{"formula": "Lu2Nb2O7", "sg": "#227", "xc": "r²SCAN", "electrons per atom (filled shells, Lu 5d)": 1.1, "band centre from the Fermi level (filled shells, Lu 5d) [eV]": -6.29, "electrons per atom (filled shells, Lu 4f)": 14, "band centre from the Fermi level (filled shells, Lu 4f) [eV]": -5.24, "electrons per atom (filled shells, Nb 4d)": 2.7, "band centre from the Fermi level (filled shells, Nb 4d) [eV]": -5.61}
{"formula": "W2MoTe2Se2S2", "sg": "#156", "xc": "r2SCAN+rVV10", "electrons per atom (filled shells, W 5d)": 5.1, "band centre from the valence band top (filled shells, W 5d) [eV]": -3.39, "electrons per atom (filled shells, Mo 4d)": 5.2, "band centre from the valence band top (filled shells, Mo 4d) [eV]": -3.36, "electrons per atom (filled shells, Te 5s)": 1.8, "band centre from the valence band top (filled shells, Te 5s) [eV]": -11.44}
{"formula": "La8CoRuPt2", "sg": "#10", "xc": "r²SCAN", "electrons per atom (filled shells, Ru 4d)": 7.4, "band centre from the Fermi level (filled shells, Ru 4d) [eV]": -2.13, "electrons per atom (filled shells, Pt 5d)": 8.8, "band centre from the Fermi level (filled shells, Pt 5d) [eV]": -3.91}
{"formula": "LaAs3O9", "sg": "#63", "xc": "r²SCAN", "electrons per atom (filled shells, La 5d)": 1.0, "band centre from the valence band top (filled shells, La 5d) [eV]": -3.44, "electrons per atom (filled shells, La 4f)": 0.2, "band centre from the valence band top (filled shells, La 4f) [eV]": -2.41, "electrons per atom (filled shells, As 4s)": 0.7, "band centre from the valence band top (filled shells, As 4s) [eV]": -10.24}
{"formula": "LaMg2Ga2", "sg": "#123", "xc": "r²SCAN", "electrons per atom (filled shells, Ga 4p)": 2.7, "band centre from the Fermi level (filled shells, Ga 4p) [eV]": -2.01}
{"formula": "SrAuZn2Sn", "sg": "#107", "xc": "r²SCAN", "electrons per atom (filled shells, Sn 5p)": 3.9, "band centre from the Fermi level (filled shells, Sn 5p) [eV]": -2.44}
{"formula": "AgBiO(AsO4)", "sg": "#15", "xc": "r²SCAN", "electrons per atom (filled shells, As 4s)": 0.5, "band centre from the Fermi level (filled shells, As 4s) [eV]": -9.47, "electrons per atom (filled shells, As 4p)": 1.2, "band centre from the Fermi level (filled shells, As 4p) [eV]": -5.74, "electrons per atom (filled shells, O 2p)": 5.0, "band centre from the Fermi level (filled shells, O 2p) [eV]": -3.56}
{"formula": "LaAuAl", "sg": "#62", "xc": "r²SCAN", "electrons per atom (filled shells, La 5d)": 2.3, "band centre from the Fermi level (filled shells, La 5d) [eV]": -2.28, "electrons per atom (filled shells, La 4f)": 0.2, "band centre from the Fermi level (filled shells, La 4f) [eV]": -1.82, "electrons per atom (filled shells, Au 5d)": 9.5, "band centre from the Fermi level (filled shells, Au 5d) [eV]": -5.12}
{"formula": "Sr2MgCu4Ga3", "sg": "#115", "xc": "r²SCAN", "electrons per atom (filled shells, Cu 3d)": 9.8, "band centre from the Fermi level (filled shells, Cu 3d) [eV]": -3.16, "electrons per atom (filled shells, Ga 4s)": 1.5, "band centre from the Fermi level (filled shells, Ga 4s) [eV]": -6.20, "electrons per atom (filled shells, Ga 4p)": 2.9, "band centre from the Fermi level (filled shells, Ga 4p) [eV]": -2.26}
{"formula": "La4SeBr5", "sg": "#12", "xc": "r2SCAN+rVV10", "electrons per atom (filled shells, Br 4p)": 5.3, "band centre from the Fermi level (filled shells, Br 4p) [eV]": -5.50}
{"formula": "Fe3AuAl4", "sg": "P4/mmm", "xc": "r²SCAN", "electrons per atom (filled shells, Fe 3d)": 7.0, "band centre from the Fermi level (filled shells, Fe 3d) [eV]": -1.89, "electrons per atom (filled shells, Au 5d)": 9.5, "band centre from the Fermi level (filled shells, Au 5d) [eV]": -6.18, "electrons per atom (filled shells, Al 3p)": 2.4, "band centre from the Fermi level (filled shells, Al 3p) [eV]": -4.20}
{"formula": "Ca5Bi3O12", "sg": "#189", "xc": "r²SCAN", "electrons per atom (filled shells, Bi 6s)": 1.1, "band centre from the Fermi level (filled shells, Bi 6s) [eV]": -10.59, "electrons per atom (filled shells, Bi 6p)": 1.2, "band centre from the Fermi level (filled shells, Bi 6p) [eV]": -5.84, "electrons per atom (filled shells, O 2p)": 5.1, "band centre from the Fermi level (filled shells, O 2p) [eV]": -3.91}
{"formula": "Zr4InBiN2", "sg": "P-6m2", "xc": "r²SCAN", "electrons per atom (filled shells, Bi 6s)": 1.7, "band centre from the Fermi level (filled shells, Bi 6s) [eV]": -11.97, "electrons per atom (filled shells, Bi 6p)": 3.3, "band centre from the Fermi level (filled shells, Bi 6p) [eV]": -3.72, "electrons per atom (filled shells, N 2p)": 4.0, "band centre from the Fermi level (filled shells, N 2p) [eV]": -5.48}
{"formula": "TlCuSbBr6", "sg": "#5", "xc": "r2SCAN+U+rVV10", "electrons per atom (filled shells, Tl 6s)": 1.9, "band centre from the valence band top (filled shells, Tl 6s) [eV]": -3.73, "electrons per atom (filled shells, Tl 6p)": 0.8, "electrons per atom (filled shells, Cu 3d)": 9.5, "band centre from the valence band top (filled shells, Cu 3d) [eV]": -3.71, "electrons per atom (filled shells, Sb 5s)": 2.0}
{"formula": "Hf2Pd3Zn", "sg": "#99", "xc": "r²SCAN", "electrons per atom (filled shells, Hf 5d)": 3.0, "band centre from the Fermi level (filled shells, Hf 5d) [eV]": -2.79, "electrons per atom (filled shells, Pd 4d)": 9.2, "band centre from the Fermi level (filled shells, Pd 4d) [eV]": -3.65, "electrons per atom (filled shells, Zn 3d)": 9.9, "band centre from the Fermi level (filled shells, Zn 3d) [eV]": -7.65}
{"formula": "LaRu2GeN", "sg": "#63", "xc": "r²SCAN", "electrons per atom (filled shells, La 5d)": 1.9, "band centre from the Fermi level (filled shells, La 5d) [eV]": -2.87, "electrons per atom (filled shells, La 4f)": 0.2, "band centre from the Fermi level (filled shells, La 4f) [eV]": -2.14, "electrons per atom (filled shells, Ru 4d)": 7.1, "band centre from the Fermi level (filled shells, Ru 4d) [eV]": -2.68}
{"formula": "LaGaF6", "sg": "#166", "xc": "r²SCAN", "electrons per atom (filled shells, La 5d)": 0.8, "band centre from the valence band top (filled shells, La 5d) [eV]": -2.69, "electrons per atom (filled shells, La 4f)": 0.1, "band centre from the valence band top (filled shells, La 4f) [eV]": -2.00, "electrons per atom (filled shells, Ga 4s)": 0.4, "band centre from the valence band top (filled shells, Ga 4s) [eV]": -5.35}
{"formula": "AgTeBr4", "sg": "#66", "xc": "r2SCAN+rVV10", "electrons per atom (filled shells, Ag 4d)": 9.9, "band centre from the Fermi level (filled shells, Ag 4d) [eV]": -2.65, "electrons per atom (filled shells, Te 5s)": 1.9, "band centre from the Fermi level (filled shells, Te 5s) [eV]": -11.71, "electrons per atom (filled shells, Te 5p)": 3.2, "electrons per atom (filled shells, Br 4p)": 5.3}
{"formula": "BaHgMnCl4", "sg": "#11", "xc": "r2SCAN+U+rVV10", "electrons per atom (filled shells, Cl 3p)": 5.7, "band centre from the valence band top (filled shells, Cl 3p) [eV]": -2.54}
{"formula": "EuNiGe3", "sg": "#107", "xc": "r²SCAN", "electrons per atom (filled shells, Eu 5d)": 1.9, "band centre from the Fermi level (filled shells, Eu 5d) [eV]": -4.03, "electrons per atom (filled shells, Eu 4f)": 6.8, "band centre from the Fermi level (filled shells, Eu 4f) [eV]": -0.45, "electrons per atom (filled shells, Ni 3d)": 8.9, "band centre from the Fermi level (filled shells, Ni 3d) [eV]": -2.44}
{"formula": "Sm2Si2O7", "sg": "#14", "xc": "r²SCAN", "electrons per atom (filled shells, Sm 5d)": 1.1, "band centre from the valence band top (filled shells, Sm 5d) [eV]": -2.91, "electrons per atom (filled shells, Si 3p)": 0.9, "band centre from the valence band top (filled shells, Si 3p) [eV]": -4.13, "electrons per atom (filled shells, O 2p)": 5.0, "band centre from the valence band top (filled shells, O 2p) [eV]": -2.45}
{"formula": "InAl4S7", "sg": "Pmn21", "xc": "r²SCAN", "electrons per atom (filled shells, In 5s)": 1.3, "band centre from the valence band top (filled shells, In 5s) [eV]": -3.79, "electrons per atom (filled shells, In 5p)": 1.2, "electrons per atom (filled shells, Al 3p)": 1.6, "electrons per atom (filled shells, S 3p)": 4.7, "band centre from the valence band top (filled shells, S 3p) [eV]": -2.77}
{"formula": "Ca5Cu2Sn", "sg": "#140", "xc": "r²SCAN", "electrons per atom (filled shells, Cu 3d)": 9.9, "band centre from the Fermi level (filled shells, Cu 3d) [eV]": -2.92, "electrons per atom (filled shells, Sn 5s)": 1.8, "band centre from the Fermi level (filled shells, Sn 5s) [eV]": -7.16, "electrons per atom (filled shells, Sn 5p)": 4.5, "band centre from the Fermi level (filled shells, Sn 5p) [eV]": -1.69}
{"formula": "TiZnGa2", "sg": "#123", "xc": "r²SCAN", "electrons per atom (filled shells, Ga 4p)": 2.5, "band centre from the Fermi level (filled shells, Ga 4p) [eV]": -4.17}